crystal	symmetry	method	remark	net moment [μB per atom]
Ti5Mn4	R-3	r²SCAN	-	0.3
Hf2O3Se	Pnma	r2SCAN+rVV10	-	0.0
OSeW	Pbca, orthorhombic	r2SCAN+rVV10	-	0.0
Ta2As3	C2/m	r²SCAN	-	0.0
O4Sc3	Fd-3m, cubic	r²SCAN	the magnetic order is undecided	0.1
RhSiYZn	Pnnm, orthorhombic	r²SCAN	-	0.0
GeMn2Sr	Cmcm, orthorhombic	r²SCAN	-	0.0
FeGaMg	Pmma, orthorhombic	r²SCAN	-	0.0